Simulation summary

cubic cadmium sulfide (space group F-43m), (111) plane strained biaxially by +3%
functional: TASK
theoretical smallest direct gap: 2.329 eV
lab value: unstrained CdS (zincblende, F-43m): band gap = 2.4 eV (300 K, direct)

trigonal GaB2NP2 (space group P3m1), using the GaB2NAs2 cell parameters
functional: hybrid DFT (HSE06)
theoretical smallest direct gap: 1.498 eV